Calculated properties

## gas-phase reaction NH3 + cyclo[CH2SiH2CH2SiH2] → CH3SiH2CH2SiH2NH2, second reactant: a molecular model of a carbosilane ring of two Si; surface modeled: a low-k organosilicate
transition-state theory with Eckart tunneling on CCSD(T)//ωB97X-D3(BJ) results
remark: not checked against measurements
log10 of the high-pressure-limit rate constant (cm³ molecule⁻¹ s⁻¹) at 100 °C: -32.7
log10 of the high-pressure-limit rate constant (cm³ molecule⁻¹ s⁻¹) at 200 °C: -28.5
log10 of the high-pressure-limit rate constant (cm³ molecule⁻¹ s⁻¹) at 300 °C: -25.8
log10 of the high-pressure-limit rate constant (cm³ molecule⁻¹ s⁻¹) at 400 °C: -23.8

## the gas-phase ligand exchange RhCl(CO)2 + SiH2I2 → RhI(CO)2 + SiH2ClI
transition-state theory with Eckart tunneling on r2SCAN-D4//ωB97X-D3(BJ) results
remark: not checked against measurements; overstated, as the saddle lies below the reactants
log10 of the high-pressure-limit rate constant (cm³ molecule⁻¹ s⁻¹) at 100 °C: -9.7
log10 of the high-pressure-limit rate constant (cm³ molecule⁻¹ s⁻¹) at 200 °C: -10.1
log10 of the high-pressure-limit rate constant (cm³ molecule⁻¹ s⁻¹) at 300 °C: -11.0
log10 of the high-pressure-limit rate constant (cm³ molecule⁻¹ s⁻¹) at 400 °C: -11.7